Simulation summary

InGa2AlO6 (space group C2/c), (010) surface by DFT-PBEsol => surface energy per unit area 1.26 J m⁻²
cubic PdLi2Ge (space group F-43m) by r2SCAN+rVV10 => volume per atom 13.5 Å^3/atom
(100)-oriented monoclinic NbCaO4 surface (space group P2_1/c) by DFT-r2SCAN (remark: perhaps lowered by a distortion) => surface energy per unit area 1.10 J m⁻²
tetragonal AlMnCu2Se4 (space group I-4) by DFT-r2SCAN => volume per atom 22.0 Å^3/atom